With MACE-MPA-0 (machine-learned potential), we obtain for hexagonal Ti2SC (#194) a formation energy of -1.27 eV per atom.

Calculations on rhombohedral CsLaS2 (#166) (+1.5% shear strain between [0001] and [1-100]) with PBE yield a mean distance to the nearest neighbour of 3.074 Å, a shortest distance from La to its first shell of neighbours of 2.923 Å and a longest distance from La to its first shell of neighbours of 2.933 Å.